First-principles data

DFT-PBEsol run on NaScNCl (No. 160), neutral N vacancy defect (v_N), 52-atom host supercell finished: total spin moment per cell = 1 μB, largest local magnetic moment (spin contribution) = 0.084 μB
vdW-DF2 run on ordered Hf0.75Ti0.25S1.25Se0.75 (No. 156), Nb dopant on a Ti site (Nb_Ti), 1 out of 4 (remark: doubtful) finished: total spin moment per cell = 0.496 μB, largest local magnetic moment (spin contribution) = 0.221 μB